MgSiO3 in the amorphous state, reaction Mg-O + NH3 → Mg-NH2 + H-O of one molecule with one Mg-O bond, single 1.91 Å bond chosen for low E_TS, 5 O around the attacked Mg, 1 Si and 2 Mg around the leaving O, whose other bonds make 88° and 170° with this one; r2SCAN+rVV10 (remark: this method missed its lab check on reaction energies; a learned potential made the glass; other bonds change too; the search is unsure in glasses with a metal; the attacked bond doesn't fully break); reaction free energy ΔG (T = 25 °C, p = 1 bar for each gas) 0.23 eV; reaction free energy ΔG (T = 400 °C, p = 1 bar for each gas) 0.87 eV; reaction free energy ΔG (T = 900 °C, p = 1 bar for each gas) 1.66 eV
GeS2 in the amorphous state, reaction S-S + CH3OH → S-OCH3 + H-S of one molecule with one S-S bond, selected S–S bond, r = 2.06 Å, low TS energy, attacked S bound to 1 S and 1 Ge, leaving S bound to 1 S and 1 Ge at 93° to the bond; r2SCAN+rVV10 (remark: this method missed its lab check on reaction energies; a learned potential made the glass); reaction free energy ΔG (T = 25 °C, p = 1 bar for each gas) 1.18 eV; reaction free energy ΔG (T = 400 °C, p = 1 bar for each gas) 1.81 eV; reaction free energy ΔG (T = 900 °C, p = 1 bar for each gas) 2.59 eV
a-Si:H with C_H = 10 at.% (simulation cell: H12Si108), reaction Si-H + CH3OH → Si-OCH3 + H2 of one molecule with one Si-H bond, for a typical Si–H bond of 1.5 Å, d(Si–H) = 1.50 Å and d(Si–Si) = 2.33, 2.35, 2.48 Å at the attacked Si, departing H coordinated to 1 Si; r2SCAN+rVV10 (remark: this method missed its lab check on reaction energies; a learned potential made the glass; some cells of the glass have a lower form); reaction Gibbs energy including by-product desorption to the gas phase at 25 °C and 1 bar of each gas 0.06 eV; reaction Gibbs energy including by-product desorption to the gas phase at 400 °C and 1 bar of each gas 0.31 eV; reaction Gibbs energy including by-product desorption to the gas phase at 900 °C and 1 bar of each gas 0.60 eV
InGaZnO4 in the amorphous state, reaction In-O + HF → In-F + H-O of one molecule with one In-O bond, at one 2.1 Å bond picked for a low product, with the attacked In bonded to 5 O, and the leaving O to 2 In and 2 Zn at angles of 101°, 119° and 128° to the bond; r2SCAN+rVV10 (remark: this method missed its lab check on reaction energies; a learned potential made the glass; the search is unsure in glasses with a metal; the molecule falls apart with no barrier; the attacked bond doesn't fully break); reaction free energy ΔG (T = 25 °C, p = 1 bar for each gas) -0.81 eV; reaction free energy ΔG (T = 400 °C, p = 1 bar for each gas) -0.23 eV; reaction free energy ΔG (T = 900 °C, p = 1 bar for each gas) 0.52 eV
GeSe2 in the amorphous state, reaction Se-Se + CH3OH → Se-OCH3 + H-Se of one molecule with one Se-Se bond, at one 2.36 Å bond picked for a low transition state, with the attacked Se bonded to 1 Ge and 1 Se, and the leaving Se to 1 Se and 1 Ge at an angle of 101° to the bond; r2SCAN+rVV10 (remark: this method missed its lab check on reaction energies; a learned potential made the glass); reaction free energy ΔG (T = 25 °C, p = 1 bar for each gas) 1.47 eV; reaction free energy ΔG (T = 400 °C, p = 1 bar for each gas) 2.10 eV; reaction free energy ΔG (T = 900 °C, p = 1 bar for each gas) 2.88 eV
ZnSnO3 in the amorphous state, reaction Zn-O + H2O → Zn-OH + H-O of one molecule with one Zn-O bond, for cleavage of one typical Zn–O bond of length 2.06 Å, Zn center bound to 5 O, departing O bound to 2 Sn and 2 Zn, angles at O of 104°, 109° and 110° to the bond; r2SCAN+rVV10 (remark: this method missed its lab check on reaction energies; a learned potential made the glass; other bonds change too; the search is unsure in glasses with a metal; the energy may include a settling of the glass); reaction free energy ΔG (T = 25 °C, p = 1 bar for each gas) 1.51 eV; reaction free energy ΔG (T = 400 °C, p = 1 bar for each gas) 2.16 eV; reaction free energy ΔG (T = 900 °C, p = 1 bar for each gas) 2.97 eV
hydrogen-free a-SiOC containing 9 at.% carbon (Si42C10O64 cell), reaction Si-C + CH3OH → Si-OCH3 + H-C of one molecule with one Si-C bond, one 1.97 Å Si–C bond chosen for a low-energy product, attacked Si bonded to 3 O + 1 C, leaving C bonded to 4 Si, its other bonds at 100°, 110° and 111° to the reacting bond; r2SCAN+rVV10 (remark: this method missed its lab check on reaction energies; the glass is a bond-switching model); reaction free energy ΔG (T = 25 °C, p = 1 bar for each gas) -2.17 eV; reaction free energy ΔG (T = 400 °C, p = 1 bar for each gas) -1.51 eV; reaction free energy ΔG (T = 900 °C, p = 1 bar for each gas) -0.69 eV
a-SiBCN (8 at.% H, Si28B24N54C8H10 supercell), reaction B-N + CH3OH → B-OCH3 + H-N of one molecule with one B-N bond, for a typical B–N bond of 1.44 Å, with 2 N and 1 C neighbors on the attacked B and 2 B and 1 Si on the leaving N, whose other bonds make angles of 117° and 121° with this bond; r2SCAN+rVV10 (remark: this method missed its lab check on reaction energies; the glass is a bond-switching model; this glass's gap and easiest reactions may be those of defects; the attacked bond doesn't fully break; counted from a lower form of the glass); reaction free energy ΔG (T = 25 °C, p = 1 bar for each gas) 0.71 eV; reaction free energy ΔG (T = 400 °C, p = 1 bar for each gas) 1.44 eV; reaction free energy ΔG (T = 900 °C, p = 1 bar for each gas) 2.37 eV
organosilicate glass (SiCOH) with 25% of its bridges as Si-CH2-Si (Si32C16O48H32 model), reaction Si-C + CH3OH → Si-OCH3 + H-C of one molecule with one Si-C bond, representative scissile bond of 1.85 Å, attacked Si center bearing 2 O and 2 C, departing C bearing 2 H and 2 Si, angled 109°, 109° and 110° from that bond; r2SCAN+rVV10 (remark: this method missed its lab check on reaction energies; the glass is a bond-switching model); reaction free energy ΔG (T = 25 °C, p = 1 bar for each gas) 0.70 eV; reaction free energy ΔG (T = 400 °C, p = 1 bar for each gas) 1.39 eV; reaction free energy ΔG (T = 900 °C, p = 1 bar for each gas) 2.27 eV
TiO2 in the amorphous state, reaction Ti-O + CH3OH → Ti-OCH3 + H-O of one molecule with one Ti-O bond, at a typical 1.97 Å bond making Ti–O–Ti angles of 102° and 145°, target Ti bonded to 6 O, leaving O to 3 Ti; r2SCAN+rVV10 (remark: this method missed its lab check on reaction energies; a learned potential made the glass; other bonds change too; the search is unsure in glasses with a metal; the attacked bond doesn't fully break); reaction free energy ΔG (T = 25 °C, p = 1 bar for each gas) 3.42 eV; reaction free energy ΔG (T = 400 °C, p = 1 bar for each gas) 4.22 eV; reaction free energy ΔG (T = 900 °C, p = 1 bar for each gas) 5.25 eV
amorphous Si2N2O, reaction Si-O + CH3OH → Si-OCH3 + H-O of one molecule with one Si-O bond, at one 1.64 Å bond picked as typical, with the attacked Si bonded to 1 O and 3 N, and the leaving O to 2 Si at an angle of 114° to the bond; r2SCAN+rVV10 (remark: this method missed its lab check on reaction energies; a learned potential made the glass; other bonds change too; the attacked bond doesn't fully break); reaction free energy ΔG (T = 25 °C, p = 1 bar for each gas) 3.27 eV; reaction free energy ΔG (T = 400 °C, p = 1 bar for each gas) 4.07 eV; reaction free energy ΔG (T = 900 °C, p = 1 bar for each gas) 5.10 eV
organosilicate glass (SiCOH) in porous form (methyl:Si = 2:3, cell formula Si27C18O45H54), reaction Si-CH3 + H2S → Si-SH + CH4 of one molecule with one Si-CH3 bond, at one 1.84 Å bond picked as typical, with the attacked Si bonded to O at 1.62, O at 1.62, O at 1.64 and C at 1.84 Å, and the leaving C to H at 1.09, H at 1.09, H at 1.09 and Si at 1.84 Å at angles of 111°, 111° and 111° to the bond; r2SCAN+rVV10 (remark: this method missed its lab check on reaction energies; the glass is a bond-switching model); reaction Gibbs energy including by-product desorption to the gas phase at 25 °C and 1 bar of each gas -0.49 eV; reaction Gibbs energy including by-product desorption to the gas phase at 400 °C and 1 bar of each gas -0.42 eV; reaction Gibbs energy including by-product desorption to the gas phase at 900 °C and 1 bar of each gas -0.32 eV
As2Se3 in the amorphous state, reaction As-Se + NH3 → As-NH2 + H-Se of one molecule with one As-Se bond, for cleavage of one 2.46 Å bond selected for a low transition-state energy, where the attacked As has 3 Se neighbors and the departing Se has 2 As neighbors, with an As–Se–As angle of 91°; r2SCAN+rVV10 (remark: this method missed its lab check on reaction energies; a learned potential made the glass); reaction free energy ΔG (T = 25 °C, p = 1 bar for each gas) 0.81 eV; reaction free energy ΔG (T = 400 °C, p = 1 bar for each gas) 1.37 eV; reaction free energy ΔG (T = 900 °C, p = 1 bar for each gas) 2.04 eV
phosphosilicate glass with one P to eight Si (modelled as Si32P4O74), reaction P=O + H2 → P(H)-OH of one molecule with one P=O bond, at one 1.45 Å bond picked for a low product, with the attacked P bonded to 4 O, and the double bond's O to 1 P; r2SCAN+rVV10 (remark: this method missed its lab check on reaction energies; the glass is a bond-switching model); reaction free energy ΔG (T = 25 °C, p = 1 bar for each gas) 1.16 eV; reaction free energy ΔG (T = 400 °C, p = 1 bar for each gas) 1.67 eV; reaction free energy ΔG (T = 900 °C, p = 1 bar for each gas) 2.36 eV
Hf2Si2O5N2 in the amorphous state, reaction Hf-O + NH3 → Hf-NH2 + H-O of one molecule with one Hf-O bond, at one 1.89 Å bond picked as typical, with the attacked Hf bonded to 3 O and 2 N, and the leaving O to 1 Si and 1 Hf at an angle of 157° to the bond; r2SCAN+rVV10 (remark: this method missed its lab check on reaction energies; a learned potential made the glass; the search is unsure in glasses with a metal; the attacked bond doesn't fully break); reaction free energy ΔG (T = 25 °C, p = 1 bar for each gas) 1.61 eV; reaction free energy ΔG (T = 400 °C, p = 1 bar for each gas) 2.24 eV; reaction free energy ΔG (T = 900 °C, p = 1 bar for each gas) 3.03 eV
Si-rich a-SiN:H with 13 at.% H (Si52N56H16 model), reaction Si-H + HBr → Si-Br + H2 of one molecule with one Si-H bond, for one typical 1.48 Å Si–H bond, with the attacked Si bonded to 1 H, 2 N and 1 Si, and the leaving H to 1 Si; r2SCAN+rVV10 (remark: this method missed its lab check on reaction energies; the glass is a bond-switching model); reaction Gibbs energy including by-product desorption to the gas phase at 25 °C and 1 bar of each gas -0.05 eV; reaction Gibbs energy including by-product desorption to the gas phase at 400 °C and 1 bar of each gas 0.06 eV; reaction Gibbs energy including by-product desorption to the gas phase at 900 °C and 1 bar of each gas 0.19 eV